Calculated properties

We ran LDA on RbKScSbTe₄ (P2/m) (remark: doubtful: it includes the strain energy of another functional's geometry) and found that its ΔH_mix relative to K₂ScSbTe₄ (P2/m) and Rb₂ScSbTe₄ (P2/m) is 5.321 meV atom⁻¹.